[DFT (PBEsol)] rhombohedral GaAl4PSb4 (space group R3m, rhombohedral), point defect Pb(Al) (site 2 of 4), 1 in 16 (remark: doubtful: the moment doesn't fit the electron count, so bands are partly filled on this k-mesh): total spin moment per cell = 0.556 μB, largest local spin magnetic moment μ_spin = 0.065 μB
[DFT (r2SCAN)] trigonal WMoSeTe3 (space group P3m1, trigonal), point defect Se(W)^0, 24-atom cell (remark: doubtful): total spin moment per cell = 0.251 μB, largest local spin magnetic moment μ_spin = 0.423 μB